Calculated properties

* ZrSiC₂ (P6₃mc, hexagonal): AM05 (remark: doubtful: it includes the strain energy of another functional's geometry) heat of formation 0.02 eV per atom
* PtS (P4₂/mmc, tetragonal): LDA heat of formation -0.54 eV per atom [expt.: formation enthalpy = -81.6 kJ/mol (cooperite)]